{"compound": "Ga₅AlN₆", "space_group": "Cm", "system": "neutral Ga monovacancy (V_Ga) (site 2 of 5), 36-atom cell, from the pure elements", "method": "DFT-PBEsol", "ΔEf [eV]": 7.57}
{"compound": "SiO₂", "space_group": "P6₃22", "system": "neutral Li interstitial (Liᵢ), 36-atom cell, Si-rich", "method": "DFT-r2SCAN", "ΔEf [eV]": 1.85}
{"compound": "GeSi₂N₄", "space_group": "Pm", "system": "neutral Ge monovacancy (V_Ge) (site 2 of 2), 28-atom cell, from the pure elements", "method": "SevenNet-0 (machine-learned potential)", "ΔEf [eV]": 8.41}
{"compound": "Ti₅SiN₈", "space_group": "I4̄", "system": "neutral H interstitial (Hᵢ), 28-atom cell, from the pure elements", "method": "PET-OMat-S (machine-learned potential)", "ΔEf [eV]": -0.17}
{"compound": "ScNi₂", "space_group": "Fd3̄m", "system": "neutral Sc monovacancy (V_Sc), 24-atom cell, Ni-rich", "method": "DFT-r2SCAN", "ΔEf [eV]": 0.36}
{"compound": "TaSi₅Ge₆", "space_group": "P4̄m2", "system": "neutral antisite Si on the Ge sublattice (Si_Ge) (site 1 of 3), 24-atom cell, from the pure elements", "method": "DFT-PBEsol", "ΔEf [eV]": -0.08}
{"compound": "2H-MoSe₂", "space_group": "P6₃/mmc", "system": "neutral Se monovacancy (V_Se), 24-atom cell, Se-rich", "method": "MACE-MPA-0 (machine-learned potential)", "remark": "doubtful: it includes the strain energy of another functional's geometry", "ΔEf [eV]": 2.23}
{"compound": "TaW₂Mo₂N₅", "space_group": "P3m1", "system": "neutral W monovacancy (V_W) (site 1 of 2), 40-atom cell, from the pure elements", "method": "PET-OMat-S (machine-learned potential)", "ΔEf [eV]": -1.25}
{"compound": "Ga₂AsBi", "space_group": "P4̄m2", "system": "neutral antisite As on the Bi sublattice (As_Bi), 32-atom cell, from the pure elements", "method": "DFT-PBE", "ΔEf [eV]": -0.72}
{"compound": "CsRbGeF6", "space_group": "F-43m", "system": "neutral Cs-on-Rb antisite, 36-atom cell, from the pure elements", "method": "DFT-PBEsol", "remark": "doubtful: it includes the strain energy of another functional's geometry", "ΔEf [eV]": -0.31}
{"compound": "W₃MoO₁₂", "space_group": "P4", "system": "neutral antisite Mo on the W sublattice (Mo_W) (site 3 of 3), 32-atom cell, from the pure elements", "method": "DFT-r2SCAN", "remark": "doubtful: it includes the strain energy of another functional's geometry", "ΔEf [eV]": 0.86}
{"compound": "BaZnBO₃F", "space_group": "P6̄", "system": "neutral O monovacancy (V_O), 28-atom cell, from the pure elements", "method": "DFT-PBE", "ΔEf [eV]": 5.22}
{"compound": "Ga₄Al₃Sb₇", "space_group": "Cm", "system": "neutral Sb monovacancy (V_Sb) (site 5 of 7), 42-atom cell, from the pure elements", "method": "DFT-PBEsol", "remark": "doubtful", "ΔEf [eV]": 2.71}
{"compound": "ZrTa4C5", "space_group": "C2/m", "system": "neutral C vacancy (next to 5 Ta and 1 Zr), 30-atom cell, from the pure elements", "method": "DFT-r2SCAN", "ΔEf [eV]": 0.86}
{"compound": "Hg6SSe2Te3", "space_group": "P3m1", "system": "neutral S-on-Se antisite (site 2 of 2), 36-atom cell, from the pure elements", "method": "MACE-MPA-0 (machine-learned potential)", "ΔEf [eV]": 0.24}
{"compound": "Ga₂Al₂SiO₈", "space_group": "C2/m", "system": "neutral O monovacancy (V_O) (next to 2 Al and 1 Si), 26-atom cell, from the pure elements", "method": "PBE+D3", "remark": "doubtful: it includes the strain energy of another functional's geometry", "ΔEf [eV]": 6.36}